{"formula": "SnPtO4", "sg": "P2/m, no. 10", "case": "neutral O vacancy (next to 2 Pt and 1 Sn), supercell size: 24 atoms, reference: pure elements", "xc": "SevenNet-0 (machine-learned potential)", "remark": "doubtful", "formation energy [eV]": 1.9}
{"formula": "InGaTe3", "sg": "P1, no. 1", "case": "neutral Ga antisite on the In site, supercell size: 30 atoms, reference: pure elements", "xc": "PBEsol", "formation energy [eV]": 0.0}
{"formula": "LiZnCl3", "sg": "C2/m, no. 12", "case": "neutral native Cl interstitial, supercell size: 30 atoms, reference: pure elements", "xc": "rVV10", "formation energy [eV]": 0.8}
{"formula": "Cu3PS4 (copper thiophosphate)", "sg": "P-43m, no. 215", "case": "neutral S antisite on the Cu site, supercell size: 32 atoms, reference: pure elements", "xc": "r2SCAN", "formation energy [eV]": 2.4}
{"formula": "LaRh2NiGa4", "sg": "R-3m, no. 166", "case": "neutral Ga vacancy (13-fold site), supercell size: 32 atoms, reference: pure elements", "xc": "PBEsol", "remark": "doubtful", "formation energy [eV]": 1.9}
{"formula": "MgZr6Sn", "sg": "P-6m2, no. 187", "case": "neutral Zr vacancy (site 2 of 2), supercell size: 24 atoms, reference: pure elements", "xc": "r2SCAN", "formation energy [eV]": 2.2}
{"formula": "Ge5Si11", "sg": "Cm, no. 8", "case": "neutral Ge vacancy (site 4 of 5), 32-atom supercell, Ge-rich conditions", "xc": "PET-MAD-S 1.6 (machine-learned potential)", "remark": "doubtful: a label or description may not fit the structure that was computed", "formation energy [eV]": 3.4}
{"formula": "Ca2Zn3Ga4Sn", "sg": "P-4m2, no. 115", "case": "neutral Ga vacancy (site 2 of 3), supercell size: 30 atoms, reference: pure elements", "xc": "r2SCAN", "formation energy [eV]": 1.3}
{"formula": "IrRhCo2", "sg": "I-4m2", "case": "neutral Co-on-Ir antisite, 36-atom cell, from the pure elements", "xc": "r2SCAN", "formation energy [eV]": -0.1}
{"formula": "CaMg2LaAg4", "sg": "R-3m, no. 166", "case": "neutral La vacancy, supercell size: 32 atoms, reference: pure elements", "xc": "PBEsol", "formation energy [eV]": 1.5}
{"formula": "ThS2 (thorium(IV) sulfide)", "sg": "Fm-3m, no. 225", "case": "neutral Th vacancy, 48-atom supercell, S-rich conditions", "xc": "MACE-MPA-0+D3(BJ) (machine-learned potential)", "formation energy [eV]": 3.3}
{"formula": "CrAl2", "sg": "Cmcm, no. 63", "case": "neutral Cr vacancy, 48-atom supercell, Cr-rich conditions", "xc": "r2SCAN+rVV10", "formation energy [eV]": 1.2}
{"formula": "CaYPd4Ga2", "sg": "P-6m2", "case": "neutral Ca vacancy, 32-atom cell, from the pure elements", "xc": "HSE06", "remark": "doubtful: it includes the strain energy of another functional's geometry", "formation energy [eV]": 3.2}
{"formula": "Pb3Cd5S6Te2", "sg": "Cm, no. 8", "case": "neutral Pb vacancy (next to 1 S and 3 Te), supercell size: 32 atoms, reference: pure elements", "xc": "optPBE-vdW", "remark": "doubtful: it includes the strain energy of another functional's geometry", "formation energy [eV]": 1.2}
{"formula": "Ru2PtCuAl2", "sg": "Cmmm, no. 65", "case": "neutral Al vacancy, supercell size: 24 atoms, reference: pure elements", "xc": "r2SCAN", "formation energy [eV]": 4.2}
{"formula": "TiCu2Al", "sg": "P2/m, no. 10", "case": "neutral Cu vacancy (next to 4 Al, 6 Cu and 2 Ti), supercell size: 36 atoms, reference: pure elements", "xc": "MACE-MPA-0 (machine-learned potential)", "formation energy [eV]": 1.0}
{"formula": "ScPtGa", "sg": "P-6m2, no. 187", "case": "neutral B in an interstitial position, supercell size: 36 atoms, reference: pure elements", "xc": "r2SCAN+rVV10", "remark": "doubtful: the cells may differ in a second way, such as a distortion that only some of them made, so their differences needn't come from the stated change", "formation energy [eV]": -0.1}
{"formula": "BaHf4S8", "sg": "R-3m, no. 166", "case": "neutral S vacancy (site 1 of 2), supercell size: 26 atoms, reference: pure elements", "xc": "MS-PBEl", "remark": "doubtful: it includes the strain energy of another functional's geometry", "formation energy [eV]": 4.1}
{"formula": "HfSnSi2O8", "sg": "Cmmm, no. 65", "case": "neutral O vacancy (next to 2 Si), supercell size: 24 atoms, reference: pure elements", "xc": "TPSS", "remark": "doubtful: it includes the strain energy of another functional's geometry", "formation energy [eV]": 6.3}
{"formula": "LaZrGe", "sg": "I4/mmm, no. 139", "case": "neutral Ge vacancy, supercell size: 30 atoms, reference: pure elements", "xc": "HSE06", "remark": "doubtful: it includes the strain energy of another functional's geometry", "formation energy [eV]": 3.6}
{"formula": "LaZnRhGe2", "sg": "I-4m2, no. 119", "case": "neutral Ge vacancy, supercell size: 25 atoms, reference: pure elements", "xc": "SevenNet-l3i5 (machine-learned potential)", "formation energy [eV]": 0.4}
{"formula": "Ni5CuGe2", "sg": "Pbam", "case": "neutral Ni-on-Cu antisite, 32-atom cell, from the pure elements", "xc": "PBEsol", "formation energy [eV]": -0.5}
{"formula": "BiSbSe3", "sg": "Pmn2_1, no. 31", "case": "neutral O in an interstitial position, supercell size: 40 atoms, reference: pure elements", "xc": "HSE06+D3(BJ)", "remark": "doubtful: it includes the strain energy of another functional's geometry", "formation energy [eV]": -0.6}
{"formula": "Zr2CoSi", "sg": "Pmc21", "case": "neutral Zr vacancy (next to 4 Co and 3 Si), 32-atom cell, from the pure elements", "xc": "HSE06", "remark": "doubtful: it includes the strain energy of another functional's geometry", "formation energy [eV]": 4.3}
{"formula": "KInO2", "sg": "R-3m, no. 166", "case": "neutral native K interstitial, supercell size: 28 atoms, reference: pure elements", "xc": "r2SCAN", "formation energy [eV]": 4.7}
{"formula": "Sr5Ge2Sb", "sg": "Fmmm, no. 69", "case": "neutral Ge vacancy, supercell size: 32 atoms, reference: pure elements", "xc": "HSE06", "remark": "doubtful: it includes the strain energy of another functional's geometry", "formation energy [eV]": 2.5}
{"formula": "CaY3Pt8", "sg": "P3m1", "case": "neutral Y-on-Pt antisite (site 4 of 4), 36-atom cell, from the pure elements", "xc": "vdW-DF-cx", "remark": "doubtful: it includes the strain energy of another functional's geometry", "formation energy [eV]": 0.7}
{"formula": "SrPd4Al8", "sg": "C2/m, no. 12", "case": "neutral Al vacancy (10-fold site), supercell size: 26 atoms, reference: pure elements", "xc": "r2SCAN+rVV10+SOC", "formation energy [eV]": 2.0}
{"formula": "Si7Ge2Sn5", "sg": "P1, no. 1", "case": "neutral Sn vacancy (site 1 of 5), supercell size: 42 atoms, reference: pure elements", "xc": "vdW-DF-C09", "remark": "doubtful: it includes the strain energy of another functional's geometry", "formation energy [eV]": 1.1}
{"formula": "Ca2PtAl3", "sg": "P6_3/mmc, no. 194", "case": "neutral Pt vacancy, supercell size: 36 atoms, reference: pure elements", "xc": "r2SCAN+SOC", "formation energy [eV]": 4.4}
{"formula": "SnGe3", "sg": "R3m, no. 160", "case": "neutral native Sn interstitial, 32-atom supercell, Ge-rich conditions", "xc": "r2SCAN", "formation energy [eV]": 3.0}
{"formula": "Ca2NCl (calcium nitride chloride)", "sg": "P6_3/mmc, no. 194", "case": "neutral Cl antisite on the N site, supercell size: 32 atoms, reference: pure elements", "xc": "MACE-MPA-0 (machine-learned potential)", "formation energy [eV]": 0.7}